Formula	Symmetry	Case	Theory	Result
Si (silicon)	-	interstitial Co atom	r²SCAN	distance from the Co atom to its nearest neighbour, Si (charge +1) 2.38 Å
GeSi3	P-4m2	Co on Si's site, an ordered alloy, on the 1c site with 4 Si neighbours at a mean 2.36 Å	HSE	distance from the Co atom to its nearest neighbour, Si (charge -2) 2.31 Å; displacement of the Co atom from the lattice site (charge -2) 0.01 Å